At the DFT (PBEsol) level, cubic Laves phase LaNi2 ((001) in-plane biaxial strain of -1.5%) shows an electronic density of states near the Fermi level (within about 0.2 eV) of 0.586 states/eV per atom, a strain energy of 2.893 meV/atom and an average in-plane stress (σxx + σyy)/2 (tensile > 0) of -2.080 GPa.